Simulation summary

crystal  case  method  length of the shortest adsorbate-to-surface N-Cu bond [Å]
N atom adsorbed on the clean Cu(100) surface  0.99/nm² coverage  RPBE  1.93